* W3MoAl2C2 (space group P3m1): PET-OMAD-S (machine-learned potential) formation energy -0.06 eV per atom
* MgAlIn2 (space group I-4m2): TM formation energy 0.03 eV per atom
* Ca2Pt5AuAl4 (space group Cmmm): DFT-HSE06 formation energy -1.08 eV per atom
* KSrHgSb (space group F-43m): WC formation energy -0.64 eV per atom